Calculated properties

Compound & Space group & System & Theory & Remark & Result \\
\hline
BaSrSe2O8 & No. 164 & - & r2SCAN & - & formation enthalpy -1.8 eV atom⁻¹ \\
HfCuGa2 & No. 63 & - & HSE12 & - & electronic density of states near the Fermi level (within about 0.2 eV) 0.327 states/eV per atom \\
Ru5CuGa4 & No. 123 & - & PBEsol & - & formation enthalpy -0.2 eV atom⁻¹ \\
Ag8Pb & I4/mmm & - & r²SCAN+SOC & - & atomic volume 18 Å3/atom \\
Sc2PtCu2 & No. 139 & - & PBEsol & - & formation enthalpy -0.6 eV atom⁻¹ \\
Al3N2P & No. 36 & - & HSE06 & - & effective mass of electrons 0.37 m_e \\
TlCrF6 & No. 148 & +1.5% biaxial strain in the (0001) plane, other dimensions held & r²SCAN+rVV10 & - & net magnetic moment μ 0.4 μ_B/atom \\
Ba2SnTe3 & C2/c & - & LDA & doubtful & harmonic mean of the directional hole effective masses 0.975 m_e \\